According to PBEsol, Hf6VCrMn8 (I4/mmm) (lattice parameters set to Ti6VCrMn8 values) has a density of states within about 0.4 eV of the Fermi level of 0.840 states/eV per atom, a spin polarisation near the Fermi level of -3.63 %, a shear modulus (Hill average) of 107.6 GPa, a Young's modulus (Hill average) of 291.2 GPa, an elastic constant C11 of 470.5 GPa and an elastic constant C12 of 284.9 GPa.
According to GFN1-xTB (tight binding), Ge8SiC7 (P3m1) (remark: doubtful: it relaxed to a cell whose proportions differ from the given one's by over 8%) has a density of states within about 0.4 eV of the Fermi level of 0.250 states/eV per atom.
At the r2SCAN level, Nb3Cr5C4 (P4mm) (no spin) shows a density of states within about 0.4 eV of the Fermi level of 0.681 states/eV per atom.
According to LDA, Ti4CoNi3Si4 (Pm) (-4.5% uniaxial strain along [010], other dimensions held) has a density of states within about 0.4 eV of the Fermi level of 0.606 states/eV per atom.
At the PBEsol level, Ca3Cu3Ga6Sn2Si (C2) shows a density of states within about 0.4 eV of the Fermi level of 0.244 states/eV per atom.
According to PBEsol, MnAg5Al (P4/mmm) has a density of states within about 0.4 eV of the Fermi level of 0.436 states/eV per atom, a highest zone-centre vibration of the computed cell of 289.0 cm⁻¹ and a largest spin moment on one atom of 4.224 μB.
At the LDA level, Ni3In (Pm-3m) (non-spin-polarized) shows a density of states within about 0.4 eV of the Fermi level of 1.368 states/eV per atom.
According to r2SCAN, Ag12In3Bi (Im-3m) (-2.4% [001] uniaxial strain) (remark: doubtful: the k-mesh, or the interpolation on it, may be too coarse) has a density of states within about 0.4 eV of the Fermi level of 0.297 states/eV per atom.
According to rev-vdW-DF2, HfNbSnS6 (P-31m) has a density of states within about 0.4 eV of the Fermi level of 0.360 states/eV per atom and an energy relative to the P312 order of 15.13 meV/atom.
At the r2SCAN level, Ba2Au6Tl5Pb (Pm) shows a density of states within about 0.4 eV of the Fermi level of 0.351 states/eV per atom.
At the HSE06 level, Os5Sn2Si (I4/mmm) shows a density of states within about 0.4 eV of the Fermi level of 0.509 states/eV per atom.
At the PBEsol level, AuCu3-type UTl3 shows a density of states within about 0.4 eV of the Fermi level of 1.622 states/eV per atom and a largest spin moment on one atom of 2.548 μB. When it is measured, the ordered moment is 1.6 μB (AuCu3 type, for U, 4.2 K, neutron diffraction).